First-principles data

- BaCuGe3 [#107]: r2SCAN atomic volume 21.2 A^3/atom
- Nb2MoSi2 [#127]: vdW-DF2 atomic volume 16.3 A^3/atom